DFT results

Q: What does HSE06 + spin-orbit coupling give for RbZn4P3 [P4/mmm]?
A: The Seebeck coefficient at zero doping and T = 600 K is -381 μV K⁻¹ and the Seebeck coefficient at zero doping and T = 900 K is -255 μV K⁻¹.

Q: What does HSE06 + spin-orbit coupling give for Cu2MgSnSe4 [I-4]?
A: The Seebeck coefficient at zero doping and T = 600 K is -534 μV K⁻¹ and the Seebeck coefficient at zero doping and T = 900 K is -336 μV K⁻¹.

Q: What does HSE06 + spin-orbit coupling give for conduction-band electrons in orthorhombic BaCu2SiTe4 [I222, #23]?
A: The peak relaxation-time-normalized power factor at room temperature is 2.4 ×10¹⁰ W/(m K² s), the peak relaxation-time-normalized power factor at 600 K is 6.3 ×10¹⁰ W/(m K² s) and the peak relaxation-time-normalized power factor at 900 K is 11 ×10¹⁰ W/(m K² s).

Task: estimate the HSE06 + spin-orbit coupling result for conduction-band electrons in monoclinic Ca2MgMoO6 [P2_1/c, #14].
Answer: Seebeck coefficient at 600 K and a carrier concentration of 1e+18 cm⁻³ -741 μV K⁻¹, Seebeck coefficient at 600 K and a carrier concentration of 1e+19 cm⁻³ -543 μV K⁻¹, Seebeck coefficient at 600 K and a carrier concentration of 1e+20 cm⁻³ -350 μV K⁻¹ and Seebeck coefficient at 600 K and a carrier concentration of 1e+21 cm⁻³ -176 μV K⁻¹

Task: estimate the r2SCAN result for rhombohedral molybdenum trioxide (MoO3) [R3c, #161].
Answer: energy above the hull (EAH) 14 meV per atom, E_coh 5.59 eV per atom and calculated density 4.44 g/cc
In the lab, MoO3 (Pnma) shows a density of 4.696 g/cm³ (299 K). In the lab, MoO3 (orthorhombic, Pnma) shows a cohesive energy of 2136 kJ/mol (atomization energy at 0 K).

Q: What does r²SCAN+U give for tetragonal Ba2HfMoO6 [I4/mmm, #139]?
A: The frequency of the highest phonon mode is 805 1/cm, the mean phonon frequency is 294 1/cm, the Debye temperature from the first moment of the phonon density of states is 564 K, the widest phononic band gap is 51 1/cm, the zero-point vibrational energy (ZPVE) is 54.7 meV per atom and the specific heat capacity at constant volume c_V (T = 298 K) is 0.318 J g⁻¹ K⁻¹.

Q: What does HSE06 give for SrNbSbO6 [P-31c]?
A: The optical dielectric constant is 3.56, the real part of the refractive index is 1.89, the birefringence is 0.274, the optical reflectivity at photon energies below E_g is 0.094 and the electronic dipole polarizability is 14.4 Å³ per formula unit.

Q: What does r²SCAN + spin-orbit coupling give for conduction-band electrons in 2H delafossite YCuO2?
A: The Seebeck coefficient at 900 K and a carrier concentration of 1e+18 cm⁻³ is -736 μV K⁻¹, the Seebeck coefficient at 900 K and a carrier concentration of 1e+19 cm⁻³ is -538 μV K⁻¹, the Seebeck coefficient at 900 K and a carrier concentration of 1e+20 cm⁻³ is -342 μV K⁻¹ and the Seebeck coefficient at 900 K and a carrier concentration of 1e+21 cm⁻³ is -162 μV K⁻¹.

Task: estimate the r2SCAN result for cubic CaY2O4 [Fd-3m, #227] (at 300 K).
Answer: lattice heat conductivity 17 W/m·K, k_L (no isotope scattering) 17 W/m·K, κ_ph with boundary scattering for 100 nm grains 7.6 W/m·K, lattice contribution to the thermal diffusivity 7.8 mm²/s, C_V 2.15 MJ/(m³ K) and heat-capacity-weighted anharmonic phonon linewidth as a percentage of frequency 1.3

Q: What does r2SCAN give for Rb2TiF6 [P63mc] (remark: signs depend on the cell's orientation)?
A: The piezo constant e15 is -0.02 C/m2, the piezo constant e31 is 0.09 C/m2 and the piezo constant e33 is 0.11 C/m2.

Q: What does r2SCAN give for monoclinic AgPtO2 [P2/m, #10] (at 300 K)?
A: The median phonon mean free path for heat conduction is 19 nm, the median group velocity of heat-carrying phonons is 2.5 km s⁻¹ and the median lifetime of the phonons responsible for heat conduction is 7.4 ps.

Task: estimate the r2SCAN result for Zn4P6N12S [I-43m].
Answer: peak center of the strongest Raman line 740 1/cm, percent area of the most intense Raman band 61, Raman efficiency (strongest line) 84 ×10⁻⁹ per cm per sr, spectrally integrated Raman efficiency (all bands) 140 ×10⁻⁹ per cm per sr and Tr(ε_∞)/3 4.22